DFT results

Task: estimate the PBEsol result for Ag3In in I4/mmm.
Answer: heat of formation -0.07 eV atom⁻¹

Task: estimate the r2SCAN+D3(BJ) result for SnPbO2 in P4mm, No. 99 (superlattice with a 1 + 1 repeat).
Answer: volume per atom 18.5 A^3/atom

Task: estimate the MS2 result for CuPt-type PtAg.
Answer: heat of formation -0.03 eV atom⁻¹

Q: What does TASK give for Pd3Se in Cmcm, No. 63?
A: The DOS within ~0.4 eV of EF is 0.482 states/eV per atom.